Calculated properties

Formula & Case & Theory & Length of the shortest bond between Al and a carboxyl O of the ligand [angstrom] & Al–O(ligand carboxyl) bond length (max.) [angstrom] & Bond distance between the aluminum centre and the ligand's amine N atom [angstrom] & Shortest Al–OH2 bond length [angstrom] & Longest Al–water bond distance [angstrom] \\
\hline
aqueous [Al(C4H5NO4)(H2O)3]⁺ & octahedral, singlet, ligand bound by 1 amine N and 2 carboxyl O; ligand, in any protonation state: L-aspartate & B3LYP-D4/C-PCM with no outer waters & 1.847 & 1.876 & 2.006 & 1.926 & 1.939 \\